Simulation summary

Within r²SCAN, the RhNiP(100) surface [P4/nmm, #129] (5.2 Å thick film) is found to have a mean nearest-neighbour distance of 2.245 Å, a separation of the film's two opposite outermost atomic planes of 3.474 Å and a shortest nearest-neighbor distance of 2.210 Å.